Compound & System & Method & Remark & Energy change from the stoichiometric interface (relative to O2 and F2 at 0 K, uncorrected) [eV per O replaced] \\
\hline
shorted metal-ferroelectric-metal structure of Pca2_1 Hf0.5Zr0.5O2(001) with W(110) as top and bottom electrodes & 8 cation planes thick, ordered alloy, bcc W strained to fit the film, abrupt single-domain model, polarization counted from cubic fluorite, with 1/2 O removed and 1/2 F added for each outermost cation at its top interface, polarized away from the top interface & LDA on r2SCAN+rVV10 geometries & not checked against measurements; includes any change in the interface's reconstruction & 0.71 \\